Simulation summary

Within DFT-HSE06, Na₂LiBe₂H₇ (P4̄2₁m, #113) is found to have a computed least direct gap of 6.11 eV and a computed band gap with spin-orbit coupling of 5.94 eV. Fr2KGdI6 (Fm-3m) was studied in r²SCAN+rVV10, where its computed least direct gap equals 2.81 eV and its computed band gap with spin-orbit coupling equals 2.46 eV.